First-principles data

gas-phase reaction CuCl(PEt3) → CuCl + PEt3 by PBE0-D3(BJ) → r(Cu-P), leaving ligand, reactant geometry 2.146 Å, sum of Wiberg-Mayer bond orders to the leaving ligand 0.52, relaxed force constant of the dissociating bond 168 N/m, total Bader charge of the departing ligand in the reactant complex 0.29 e, electronic bond dissociation energy without fragment relaxation 246 kJ mol⁻¹
gas-phase reaction CuCl(PMe3) → CuCl + PMe3 by PBE0-D3(BJ) → r(Cu-P), leaving ligand, reactant geometry 2.143 Å, sum of Wiberg-Mayer bond orders to the leaving ligand 0.52, relaxed force constant of the dissociating bond 169 N/m, total Bader charge of the departing ligand in the reactant complex 0.28 e, electronic bond dissociation energy without fragment relaxation 236 kJ mol⁻¹
gas-phase reaction Cu(acac)(PH3) → Cu(acac) + PH3, acac: acetylacetonato by PBE0-D3(BJ) → r(Cu-P), leaving ligand, reactant geometry 2.109 Å, sum of Wiberg-Mayer bond orders to the leaving ligand 0.53, relaxed force constant of the dissociating bond 170 N/m, total Bader charge of the departing ligand in the reactant complex 0.15 e, electronic bond dissociation energy without fragment relaxation 165 kJ mol⁻¹